formula & symmetry & case & functional & remark & result \\
\hline
ZrO$_2$ + 6.25 at.% Ge (cation basis), orthorhombic Pbca, antipolar & - & -1% biaxial strain relative to the polar phase's (111) plane, lowest-energy orientation for this phase, one Zr$_{30}$Ge$_2$O$_{64}$ SQS cell & HSE06 on r2SCAN+rVV10 geometries & not checked against measurements & calculated electronic band gap (counting any defect levels) 4.99 eV \\
2H-MoS$_2$ & P6$_3$/mmc & Ar interstitial defect (Ar$_{\mathrm{i}}$) & DD-RSH-CAM & a lower state may be missing; this method missed its lab check & only stable charge state q 0.00 e \\
dehydrated amorphous SiO$_2$ with strained, exposed Si sites and 1.4 free OH/nm² & - & surface Si atom (bonded to 5 O; 2.0 Å below the adsorbate-free surface's top heavy atom) beside reacted CO2 (inserted into a surface Si-O bond), adsorption density 0.69 nm⁻² & r2SCAN+rVV10 & one small patch, and a learned potential made the glass; the surface is metastable, as it has a lower form; other products may be lower & Si-O bond length (min) 1.68 Å; longest Si–O bond length 2.01 Å \\
amorphous Al$_2$O$_3$ surface with 7.2 OH groups per nm² after Ru(tmm)(CO)$_3$ reacts with O-H* to form O-Ru(CO)$_3$(tmm·H)* & - & reaction Ru(CO)3(tmm·H)* + H2 → Ru(CO)2(tmm·H)(H2)* + CO, surface cell area 1.11 nm² & HSE06-D3(BJ)//r2SCAN+rVV10 & not checked against measurements; one patch of a glass that a learned potential made; the precursor's own reaction is doubtful; the slab has a lower form & ΔE, separated reactants → adsorbed products 0.77 eV; ΔE$_{rxn}$ (separated reactants → separated products) 1.01 eV; gaseous product desorption energy 0.23 eV \\
reaction Mo(C6H6)* + O* → Mo(cyclo[CCHCHCHCHCH])* + OH* on Mo(321) & - & - & optB88-vdW//rev-vdW-DF2 & the same calculation in rev-vdW-DF2 missed its lab check; the barrier may be far too high, as the path may not begin at the reactant's lowest pose & transition-state energy relative to the separately adsorbed reactants 1.43 eV \\
a-SiCN:H with 39 at.% H (modeled as Si$_{36}$N$_{22}$C$_{28}$H$_{54}$) & - & reaction Si-N + CH3OH → Si-OCH3 + H-N of one molecule with one Si-N bond, at one 1.77 Å bond picked for a low transition state, with the attacked Si bonded to 2 N and 2 C, and the leaving N to 1 H and 2 Si at angles of 116° and 118° to the bond, before the molecule comes & r2SCAN+rVV10 & the glass is a bond-switching model & q$_{Bader}$(attacked Si) 2.87 e; leaving N Bader charge -1.93 e \\
the reaction NH2* → NH* + H* on Ru(0001) precovered with 9.8 NH per nm² & - & 1.02 nm² cell & harmonic transition-state theory on rev-vdW-DF2 & this method missed its lab check on clean surfaces' barriers; the barrier may be too high, as the path starts above the reactants' lowest state & lg(k$_{rev}$/s⁻¹) at 300 °C, site-normalised, unit coverages 4.2 \\
InGaZnO$_4$ (amorphous, low density, 4.75 g/cm³) & - & O atom (bonded to 2 In and 1 Ga; 2.37 Å from the defect) at interstitial H (charge +1; as a hydroxyl; nearest metals Ga at 2.4 Å, Zn at 2.6 Å, Ga at 3.2 Å, In at 3.2 Å and Ga at 3.4 Å) & HSE06 on r2SCAN geometries & such values missed their lab check; a learned potential made the glass; includes a lasting rearrangement of the glass; the sign means little, as η is near 1 & C_Q(¹⁷O) 4.32 MHz \\